DFT results

crystal; case; method; remark; log10 of the equilibrium fractional coverage by the intact molecule at 250 °C, ignoring reactions
amorphous SiO2 with 4.1 OH per nm²; triisobutylaluminium adsorbed, 1.45 nm² cell, gas at 10 Pa; transition-state theory on optB88-vdW//r2SCAN+rVV10; "not checked against measurements; one patch of a glass that a learned potential made; the slab has a lower form"; -0.3